crystal  symmetry  system  theory  average nearest-neighbor distance [angstrom]  z_max − z_min of the slab's atomic positions [angstrom]  min. internuclear distance [angstrom]
K2NiCl4  I4/mmm  (100) surface, 11.8 Å film  r2SCAN meta-GGA  2.600  10.18  2.321
hexagonal Hf6ZnSn2  P-62m  (10-10) surface, film 19.8 angstroms in thickness  r2SCAN meta-GGA  2.830  18.06  2.651